Calculated properties

With r2SCAN+rVV10, we obtain for Ni adatom on a free-standing InSe monolayer containing a single top-layer Se vacancy (remark: not checked against measurements; from below, a trap on the path costs more to leave) a top-to-bottom penetration barrier (E$_b$) from the as-landed adsorbed state of 0.94 eV and an energy barrier for penetration through the sheet from below, measured from the landing site of 0.50 eV.
Calculations on Ir single atom + V_S(top) + V_S(bottom), nearest pair, in free-standing 1T-SnS$_2$ monolayer with r2SCAN+rVV10 (remark: not checked against measurements) yield a ΔE‡ for passage through the sheet, relative to the landing site of 2.30 eV.
With RPBE on r2SCAN+rVV10 geometries, we obtain for single Cu atom on a pristine 2D GaS sheet, one monolayer thick and freestanding (remark: not checked against measurements; may not be converged) a ΔE‡ for passage through the sheet, relative to the landing site of 0.73 eV and a through-sheet diffusion barrier from the deepest site of 0.82 eV.
Calculations on one potassium atom on an unsupported, defect-free monolayer of 1H-WS$_2$ with RPBE on r2SCAN+rVV10 geometries (remark: not checked against measurements) yield a ΔE‡ for passage through the sheet, relative to the landing site of 11.95 eV.